Computed values

hexagonal Co$_5$Ir (space group P$\bar{6}$2m, no. 189), +3.6% shear strain between [1-100] and [0001] by optB88-vdW+SOC → theoretical band-gap energy 0.0 eV